Computed values

Task: estimate the BEEF-vdW, at 0 K, by one route result for SrCa2C3S (P21).
Answer: spontaneous polarization 4.9 μC cm⁻²

Task: estimate the r²SCAN+rVV10, at 0 K, by one route result for MoO3·H2O (P21).
Answer: spontaneous polarization 36.4 μC cm⁻²